{"formula": "Hg3(AsO4)Br", "sg": "No. 198", "xc": "r2SCAN", "specific heat capacity at constant volume cV (T = 298 K) [J/(g K)]": 0.229}
{"formula": "SrWN3", "sg": "No. 1", "xc": "r2SCAN", "specific heat capacity at constant volume cV (T = 298 K) [J/(g K)]": 0.295}
{"formula": "BeCr2O4", "sg": "Pnma", "xc": "r²SCAN+U", "specific heat capacity at constant volume cV (T = 298 K) [J/(g K)]": 0.635}
{"formula": "MgGaAlSe4", "sg": "No. 82", "xc": "r²SCAN+rVV10", "specific heat capacity at constant volume cV (T = 298 K) [J/(g K)]": 0.366}
{"formula": "BaCa2Se3", "sg": "No. 164", "xc": "r²SCAN+rVV10", "specific heat capacity at constant volume cV (T = 298 K) [J/(g K)]": 0.317}
{"formula": "CuPt-ordered GaAlAs2", "xc": "r2SCAN", "specific heat capacity at constant volume cV (T = 298 K) [J/(g K)]": 0.366}
{"formula": "Cu2MgSiSe3S", "sg": "No. 8", "xc": "r2SCAN", "specific heat capacity at constant volume cV (T = 298 K) [J/(g K)]": 0.405}
{"formula": "Cu3WO6", "sg": "Pa-3", "xc": "r2SCAN", "specific heat capacity at constant volume cV (T = 298 K) [J/(g K)]": 0.409}